Computed values

DFT-r2SCAN predicts that BaBe2S3 (space group No. 63) has a volume of 20 Å³ per atom. DFT-r2SCAN gives LiSrTa2O6(OH) (space group Ama2) a magnetic moment of 0.0 μB per atom. r2SCAN+rVV10 gives MgBeSe2 (space group I-42d) a volume of 21 Å³ per atom. r2SCAN, averaged at 300 K predicts that Bi12SnO20 (space group No. 197) has a mean hole mass of 1.35 mₑ. DFT-r2SCAN predicts that Ra2SrHf3O9 (space group No. 69) has a static dielectric constant of 42. DFT-r2SCAN gives ZnGa4As4Te (space group No. 44) a formation energy of -0.4 eV per atom. PET-MAD, harmonic, on a structure that the potential relaxed and DFT didn't gives YAg3Al2 (space group P6/mmm) (element: Y) a lowest optical phonon at Γ (negative if imaginary) by a learned potential of 26 cm⁻¹, a highest phonon at Γ without the LO shift by a learned potential of 309 cm⁻¹, a lowest phonon among the waves that double the cell (negative if imaginary) by a learned potential of -25 cm⁻¹, a most imaginary phonon (negative, or 0 if there is none) by a learned potential of -25 cm⁻¹ and a top of the phonon spectrum by a learned potential of 327 cm⁻¹. DFT-HSE06 predicts that MgS2 (space group Ibam) has a theoretical band gap of 2.7 eV. r2SCAN+rVV10 gives strontium nitride bromide (Sr2NBr) (space group No. 166) a magnetic moment of 0.0 μB per atom. DFT-r2SCAN predicts that PrTa3O9 (space group No. 65) has a formation energy of -3.3 eV per atom. DFT-r2SCAN gives ordered K0.5Li0.5ZnBi (space group No. 164) (temperature: 300, doping: 20) a theoretical band gap with spin-orbit coupling, negative for an overlap of -0.04 eV. r2SCAN+rVV10 gives nickel diarsenide (NiAs2) (space group No. 15) a magnetic moment of 0.0 μB per atom. DFT-r2SCAN predicts that Ta3N4 (space group No. 38) has a formation energy of -1.3 eV per atom. DFT-PBE predicts that YCd3In4 (space group No. 123) has a volume of 25 Å³ per atom. DFT-r2SCAN predicts that K2BaPt3P3 (space group No. 187) has a magnetic moment of 0.0 μB per atom. r2SCAN+rVV10 gives Ba2ZnAs2 (space group No. 72) a theoretical Kane energy of the transition across the least direct gap of 1.02 eV.